Calculated properties

| Formula | Space group | Theory | Bulk modulus [GPa] |
|---|---|---|---|
| In24RhAs7Se48 | P1, triclinic | r2SCAN+rVV10 | 27 |
| Ca4PdCu3 | Pm, monoclinic | DFT-r2SCAN | 43 |
| rock-salt ScAs | - | r2SCAN+rVV10 | 94 |
| KNi2Si | Pmmn | DFT-r2SCAN | 43 |
| N6SO2 | C2/c, monoclinic | r2SCAN+rVV10 | 12 |
| Sc10Ge3Te3 | P-62m | r2SCAN+rVV10 | 84 |
| BaSiF6 | R-3m, rhombohedral | DFT-r2SCAN | 62 |
| GeMo4S8 | F-43m, cubic | r2SCAN+rVV10 | 100 |
| Tl3AsSe4 | Pnma, orthorhombic | r2SCAN+rVV10 | 22 |
| Ho3CoO6 | Cmc21 | r2SCAN+U | 152 |
| Hf2Rh5In | Pbam, orthorhombic | DFT-r2SCAN | 209 |
| TlNb12Te16 | Cm, monoclinic | r2SCAN+rVV10 | 69 |